{"formula": "BaHg", "sg": "Pm-3m", "case": "neutral Hg interstitial, 32-atom cell", "xc": "GGA-PBEsol", "largest shift of a host atom [Å]": 0.639}
{"formula": "CdHgTe₂", "sg": "#1", "case": "neutral copper at an interstitial site (Cuᵢ), 24-atom simulation cell", "xc": "GGA-PBE", "largest shift of a host atom [Å]": 0.608}
{"formula": "C-type Gd₂O₃", "case": "neutral interstitial oxygen (Oᵢ), 40-atom simulation cell", "xc": "GGA-PBE", "largest shift of a host atom [Å]": 0.222}
{"formula": "HfZr₃S₈", "sg": "#1", "case": "neutral fluorine at an interstitial site (Fᵢ), 24-atom simulation cell", "xc": "GGA-PBEsol", "largest shift of a host atom [Å]": 1.364}
{"formula": "Li₂VAlO₄", "sg": "#10", "case": "neutral hydrogen at an interstitial site (Hᵢ), 32-atom simulation cell", "xc": "GGA-PBE", "largest shift of a host atom [Å]": 0.349}
{"formula": "WTiMo₂S₈", "sg": "#187", "case": "neutral hydrogen at an interstitial site (Hᵢ), 36-atom simulation cell", "xc": "r²SCAN+D3(BJ)", "largest shift of a host atom [Å]": 0.080}
{"formula": "KSnAs", "sg": "#186", "case": "neutral oxygen at an interstitial site (Oᵢ), 24-atom simulation cell", "xc": "r²SCAN", "largest shift of a host atom [Å]": 0.335}
{"formula": "NbP", "sg": "#109", "case": "neutral interstitial niobium (Nbᵢ), 36-atom simulation cell", "xc": "GGA-PBEsol", "largest shift of a host atom [Å]": 2.096}
{"formula": "CuPt-type InAlP₂", "case": "neutral hydrogen at an interstitial site (Hᵢ), 28-atom simulation cell", "xc": "GGA-PBEsol", "largest shift of a host atom [Å]": 0.754}
{"formula": "CdZn₁₁", "sg": "#25", "case": "neutral oxygen at an interstitial site (Oᵢ), 24-atom simulation cell", "xc": "GGA-PBE", "largest shift of a host atom [Å]": 1.410}
{"formula": "ZnGeN2", "sg": "P3m1", "case": "neutral H interstitial, 36-atom cell", "xc": "GGA-PBEsol", "largest shift of a host atom [Å]": 0.237}
{"formula": "GaAl₂As₃", "sg": "#119", "case": "neutral interstitial gallium (Gaᵢ), 30-atom simulation cell", "xc": "GGA-PBEsol", "largest shift of a host atom [Å]": 0.165}